Computed values

crystal	space group	system	theory	result
Ta3WRu2	P4/mmm	(101) surface, 9.0 Å film	PBEsol	surface energy σ 3.36 J/m²
Ag2WSe4	-	Nb substituting for W in a sheet, 1 in 4	N12-SX	calculated largest eigenvalue gap in the neighborhood of the Fermi level 1.473 eV; largest atomic spin magnetic moment 0.067 μ_B